Computed values

DFT (r2SCAN) gives a neutral Ba vacancy in Ba2Pd4GaSb3 [P-4m2] (30-atom cell) a mean radial shift ⟨Δr⟩ of the defect's first neighbours (negative if inward) of -0.030 Å and a largest displacement of a host atom of 0.136 Å.
DFT (r2SCAN) gives a neutral vacant germanium site in Sc6Ge2PS3 [C2/m] (supercell of 36 atoms) a mean radial shift ⟨Δr⟩ of the defect's first neighbours (negative if inward) of 0.057 Å and a largest displacement of a host atom of 0.062 Å.
DFT (r2SCAN) predicts that neutral antisite antimony on the arsenic sublattice (site 1 of 2) in In4Al4As3Sb5 [Cm] (supercell of 32 atoms) has a mean radial shift ⟨Δr⟩ of the defect's first neighbours (negative if inward) of 0.137 Å and a largest displacement of a host atom of 0.164 Å.
rVV10 gives a neutral Hf vacancy (site 2 of 4) in Hf4SSe3Te4 [Pm] (24-atom cell) (remark: doubtful: the cell, or its vacuum, may be too small for this result) a mean radial shift ⟨Δr⟩ of the defect's first neighbours (negative if inward) of 0.048 Å and a largest displacement of a host atom of 0.631 Å.
DFT (r2SCAN) gives a neutral vacant titanium site (11-fold site) in Ti3Bi [C2] (supercell of 32 atoms) a mean radial shift ⟨Δr⟩ of the defect's first neighbours (negative if inward) of -0.002 Å and a largest displacement of a host atom of 0.381 Å.
DFT (r2SCAN) gives a neutral vacant lanthanum site in MgLa2YO [P4/mmm] (supercell of 30 atoms) a mean radial shift ⟨Δr⟩ of the defect's first neighbours (negative if inward) of 0.088 Å and a largest displacement of a host atom of 0.194 Å.
hybrid DFT (HSE06) gives a neutral vacant arsenic site (8-fold site) in K7TaAs4 [Pmn21] (supercell of 24 atoms) a mean radial shift ⟨Δr⟩ of the defect's first neighbours (negative if inward) of 0.375 Å and a largest displacement of a host atom of 0.600 Å.
DFT (r2SCAN) gives a neutral P vacancy (site 1 of 2) in La5P4Sb [C2/m] (30-atom cell) a mean radial shift ⟨Δr⟩ of the defect's first neighbours (negative if inward) of 0.131 Å and a largest displacement of a host atom of 0.175 Å.
DFT (r2SCAN) gives a neutral vacant zirconium site in ZrTiN [C2/m] (supercell of 36 atoms) a mean radial shift ⟨Δr⟩ of the defect's first neighbours (negative if inward) of 0.084 Å and a largest displacement of a host atom of 0.085 Å.
DFT (r2SCAN) gives neutral antisite arsenic on the aluminum sublattice (site 4 of 5) in In2Al5As4Sb3 [Cm] (supercell of 42 atoms) a mean radial shift ⟨Δr⟩ of the defect's first neighbours (negative if inward) of 0.127 Å and a largest displacement of a host atom of 0.193 Å.
hybrid DFT (HSE06) gives a neutral vacant lead site in MgPbSnS3 [P3m1] (supercell of 24 atoms) a mean radial shift ⟨Δr⟩ of the defect's first neighbours (negative if inward) of 0.212 Å and a largest displacement of a host atom of 0.326 Å.
DFT (r2SCAN) gives a neutral vacant phosphorus site (site 1 of 2) in In6N2P3As [Cm] (supercell of 36 atoms) a mean radial shift ⟨Δr⟩ of the defect's first neighbours (negative if inward) of -0.195 Å and a largest displacement of a host atom of 0.451 Å.
DFT (r2SCAN) gives a neutral vacant zinc site (next to 4 Sc and 4 Zn) in ScAgZn2 [F-43m] (supercell of 32 atoms) a mean radial shift ⟨Δr⟩ of the defect's first neighbours (negative if inward) of -0.070 Å and a largest displacement of a host atom of 0.188 Å.
DFT (r2SCAN) predicts that a neutral Co vacancy in Co3AuN [Pm-3m] (35-atom cell) has a mean radial shift ⟨Δr⟩ of the defect's first neighbours (negative if inward) of 0.030 Å and a largest displacement of a host atom of 0.053 Å.
DFT-PBEsol gives neutral antisite cobalt on the lanthanum sublattice in LaCoNi [P-6m2] (supercell of 24 atoms) a mean radial shift ⟨Δr⟩ of the defect's first neighbours (negative if inward) of -0.080 Å and a largest displacement of a host atom of 0.227 Å.
hybrid DFT (HSE06) predicts that a neutral vacant bromine site in BaClBr [Pnma] (supercell of 24 atoms) has a mean radial shift ⟨Δr⟩ of the defect's first neighbours (negative if inward) of -0.054 Å and a largest displacement of a host atom of 0.096 Å.
rVV10 gives a neutral vacant sulfur site (site 5 of 8) in Ta2WVS8 [P3m1] (supercell of 36 atoms) a mean radial shift ⟨Δr⟩ of the defect's first neighbours (negative if inward) of 0.346 Å and a largest displacement of a host atom of 1.458 Å.
DFT (r2SCAN) predicts that a neutral vacant beryllium site in MgBeCd2Te4 [Cm] (supercell of 48 atoms) has a mean radial shift ⟨Δr⟩ of the defect's first neighbours (negative if inward) of 0.080 Å and a largest displacement of a host atom of 0.288 Å.
DFT (r2SCAN) predicts that a neutral vacant barium site (site 1 of 2) in Ba3ZrTi2O9 [P-3m1] (supercell of 30 atoms) has a mean radial shift ⟨Δr⟩ of the defect's first neighbours (negative if inward) of 0.027 Å and a largest displacement of a host atom of 0.158 Å.
DFT (r2SCAN) gives neutral antisite zinc on the antimony sublattice (site 2 of 3) in Y2ZnSb4 [P-4m2] (supercell of 28 atoms) a mean radial shift ⟨Δr⟩ of the defect's first neighbours (negative if inward) of -0.031 Å and a largest displacement of a host atom of 0.124 Å.
DFT (r2SCAN) predicts that a neutral vacant tin site (site 3 of 6) in Sn6Ge3Si [Cm] (supercell of 30 atoms) has a mean radial shift ⟨Δr⟩ of the defect's first neighbours (negative if inward) of -0.532 Å and a largest displacement of a host atom of 0.645 Å.
hybrid DFT (HSE06) predicts that a neutral vacant titanium site in CaPbTi2O6 [Amm2] (supercell of 30 atoms) has a mean radial shift ⟨Δr⟩ of the defect's first neighbours (negative if inward) of 0.404 Å and a largest displacement of a host atom of 1.227 Å.
DFT (r2SCAN) gives a neutral vacant nitrogen site (site 4 of 5) in Ti3Cr3CN5 [P3m1] (supercell of 48 atoms) (remark: not the ground state) a mean radial shift ⟨Δr⟩ of the defect's first neighbours (negative if inward) of 0.034 Å and a largest displacement of a host atom of 0.053 Å.
r2SCAN+rVV10 gives a neutral vacant selenium site (site 4 of 7) in Sn2Ge6Se7Te [Pm] (supercell of 32 atoms) a mean radial shift ⟨Δr⟩ of the defect's first neighbours (negative if inward) of -0.400 Å and a largest displacement of a host atom of 0.486 Å.
DFT (r2SCAN) predicts that a neutral vacant molybdenum site in Ti3Mo2Cu [P4/mmm] (supercell of 24 atoms) has a mean radial shift ⟨Δr⟩ of the defect's first neighbours (negative if inward) of 0.006 Å and a largest displacement of a host atom of 0.054 Å.
DFT (r2SCAN) predicts that a neutral vacant bismuth site (6-fold site) in Bi5S8 [F-43m] (supercell of 26 atoms) has a mean radial shift ⟨Δr⟩ of the defect's first neighbours (negative if inward) of 0.027 Å and a largest displacement of a host atom of 0.254 Å.
hybrid DFT (HSE06) gives a neutral vacant oxygen site (site 8 of 10) in Ta3NbO10 [P1] (supercell of 28 atoms) a mean radial shift ⟨Δr⟩ of the defect's first neighbours (negative if inward) of 0.004 Å and a largest displacement of a host atom of 0.117 Å.
DFT (r2SCAN) predicts that a neutral Si vacancy in Ta5Si3N [P63/mcm] (36-atom cell) has a mean radial shift ⟨Δr⟩ of the defect's first neighbours (negative if inward) of -0.026 Å and a largest displacement of a host atom of 0.102 Å.
DFT (r2SCAN) gives a neutral Ga-on-Sc antisite in YScGa [P4/nmm] (24-atom cell) a mean radial shift ⟨Δr⟩ of the defect's first neighbours (negative if inward) of -0.020 Å and a largest displacement of a host atom of 0.104 Å.
DFT (r2SCAN) gives a neutral vacant phosphorus site (site 6 of 6) in In3GaAl2P6 [Cm] (supercell of 36 atoms) a mean radial shift ⟨Δr⟩ of the defect's first neighbours (negative if inward) of -0.243 Å and a largest displacement of a host atom of 0.417 Å.
DFT (r2SCAN) predicts that neutral antisite zinc on the platinum sublattice (4-fold site) in Ba2Pt3PdZn4 [P-4m2] (supercell of 30 atoms) has a mean radial shift ⟨Δr⟩ of the defect's first neighbours (negative if inward) of 0.029 Å and a largest displacement of a host atom of 0.202 Å.
DFT (r2SCAN) gives a neutral Mn-on-Pd antisite (site 1 of 5) in WMnPd14 [P4/mmm] (32-atom cell) a mean radial shift ⟨Δr⟩ of the defect's first neighbours (negative if inward) of -0.015 Å and a largest displacement of a host atom of 0.018 Å.